Calculated properties

compound & symmetry & theory & number of electrons in occupied 3d states per Mn atom & occupied Mn 3d band center relative to the Fermi level [eV] & number of electrons in occupied 3d states per Ni atom & occupied Ni 3d band center relative to the Fermi level [eV] & number of electrons in occupied 3p states per Si atom & occupied Si 3p band center relative to the Fermi level [eV] \\
\hline
Mn4Ni5Si3 & Amm2 & DFT-r2SCAN & 5.6 & -3.19 & 8.9 & -2.45 & 3.3 & -4.81 \\